Crystal; Space group; Theory; Remark; Formation energy [eV per atom]
Ta2Se3S3; Pm; r2SCAN+D3(BJ); -; -0.9
Cd2Pb2S3Te; Cm; PET-MAD-S 1.6 (machine-learned potential); -; -0.6
CdLi2SiTe3Se; Cm; PBEsol; -; -0.6
NiY2Ge2; C2/m; PET-OMat-S (machine-learned potential); -; -0.8
Pd3PtMg2; Cmmm; HSE06; doubtful: it includes the strain energy of another functional's geometry; -0.7
Ag4RhSc5; P4/mmm; MACE-MPA-0 (machine-learned potential); -; -0.4
In4Ti5; I4/mmm; mBEEF; doubtful: it includes the strain energy of another functional's geometry; -0.2
Sc2Te3; R-3c; OFR2; doubtful: it includes the strain energy of another functional's geometry; -1.3
NbTaAl2O8; P2; PBEsol; -; -3.0
Zn2HgCdTe4; P-4m2; HSE06; -; -0.5
Au2Pd3Ca; R-3m; PET-OMat-S (machine-learned potential); -; -0.4
AuRb2K3O2Te; P-4m2; MACE-MPA-0 (machine-learned potential); -; -1.1
TiZrHf2O2; C2/m; vdW-DF-cx; doubtful: it includes the strain energy of another functional's geometry; -1.9
Hg6CdSeTeS5; Cm; r2SCAN-L; doubtful: it includes the strain energy of another functional's geometry; -0.2
MgYAl4; Immm; MS-B86bl; doubtful: it includes the strain energy of another functional's geometry; -0.3
Zr2InN; R-3m; PET-MAD-S 1.6 (machine-learned potential); -; -1.2